wurtzite AlN(0001) capacitor with short-circuited Pt(111) electrodes, 8 cation planes thick, fcc Pt strained to fit the film, abrupt single-domain model, with 1/3 N removed for each outermost cation at its top interface, polarized toward the top interface / r²SCAN+rVV10 (remark: not checked against measurements; an electrode reconstructed) / out-of-plane zero-field polarization of the structure in the film's middle (counted from the layered hexagonal structure) 129.4 μC/cm² / electric displacement field in the film's middle 124.6 μC/cm² / out-of-plane strain in the film's middle (relative to the bulk at the same in-plane lattice) -0.5 %